Simulation summary

InGaSe₃ (Cmc2₁), 2D sheet, 1 monolayer / N12 / CBM depth below vacuum 4.51 eV
Y₂Sc₂AlN₅ (C2/m) / r²SCAN / minimum nearest-neighbour distance 2.151 Å
NbVGe₂Sb₂ (P4mm), neutral Nb monovacancy, simulation box of 24 atoms / PBEsol / mean density of states in a window of roughly ±0.4 eV centred on EF 0.408 states/eV per atom
Ti₅Ge₃ (Fmmm), neutral Ge-on-Ti antisite defect (14-fold site), supercell of 32 atoms, under titanium-rich conditions / r²SCAN / ΔEf 4.12 eV
HfVS4 (P-3m1), In substituting for V, 1 in 6 / SevenNet-0 (machine-learned potential) (remark: doubtful: it includes the strain energy of another functional's geometry) / substitution energy E_sub 1.08 eV
TaSn3S6Se2 (Pm) / r2SCAN+D3(BJ) / mean density of states in a window of roughly ±0.4 eV centred on EF 0.167 states/eV per atom
CsLaSTe (R3m), Lu substituting for La, 1 in 13 / HSE06 / substitution energy E_sub 0.72 eV
WMo3Cu2Al10 (Cmmm), neutral Al-on-Mo antisite (next to 12 Al), 32-atom cell / r²SCAN / mean density of states in a window of roughly ±0.4 eV centred on EF 0.252 states/eV per atom
Hf₃ZrGaSi (C2) / r²SCAN / V/N 19.3 Å³ per atom
Sc₂InN (Cmcm) / HSE12 / calculated band-gap energy 0.00 eV
KCdSbCl6 (P312), neutral Sb interstitial, 27-atom cell / SOGGA11 / total spin moment per cell 1 μ_B / max. atomic spin moment ms 0.242 μ_B
MgAg₂Cu (I4/mmm) / r²SCAN / V/N 16.0 Å³ per atom
Co₂NiCu₃ (P3m1) / EAM (force field) / B0 141 GPa
ZnCdTe2 (P3m1), In substituting for Cd (site 2 of 3), 16.7% In / r²SCAN (remark: doubtful: the moment doesn't fit the electron count, so bands are partly filled on this k-mesh) / total spin moment per cell 0.898 μ_B / max. atomic spin moment ms 0.187 μ_B
PtNiF₂ (R-3m) / HSE06 / net magnetic moment μ 0.58 Bohr magnetons per atom
Zr₄RuRh (P4/mmm) / PET-OMAD-S (machine-learned potential) (remark: without LO-TO splitting) / top zone-centre optical mode 234 cm^-1